Computed values

r2SCAN+rVV10 gives double-layer PdS2 (remark: this method failed a lab check: work of separation) a work of separation W_sep of 0.407 J m-2.
HSE predicts that CdIn2GeN4 in Pmn21 has a calculated band-gap energy of 1.40 eV.
r²SCAN gives trigonal Ni2Re7Ti9 in #162 an elastic shear modulus of 96 GPa and a Young's modulus of elasticity of 251 GPa.
r2SCAN+rVV10 with HSE06 band edges gives a film of Ba5Ta4O15 (0001) on Ba5Nb4O15 (0001) a valence band step from Ba5Nb4O15 to Ba5Ta4O15 of -0.0624 eV and a conduction band step from Ba5Nb4O15 to Ba5Ta4O15 of 0.185 eV.
r2SCAN+rVV10 with HSE06 band edges predicts that Pm-3m KMgF3(100) on Fd-3m Ge(100) has a valence band step from Ge to KMgF3 of -5.59 eV and a conduction band step from Ge to KMgF3 of 3.53 eV.
HSE06 with spin–orbit coupling predicts that a Ge/Sn0.125Ge0.875 heterostructure on a (001) Ge substrate has a calculated bandgap of Ge of 0.716 eV.
r2SCAN+rVV10 gives Fm-3m LiCl(100) on I-42d AgGaS2(103) a W_sep of 0.209 J m-2, a shortest distance across the interface of 2.61 Å and an interface dipole of -0.435 eV.
r2SCAN+rVV10 with HSE06 band edges predicts that a film of MgCl2 (0001) on cubic ZrO2 (111), fit 2 has a valence band step from ZrO2 to MgCl2 of -1.15 eV and a conduction band step from ZrO2 to MgCl2 of 0.853 eV.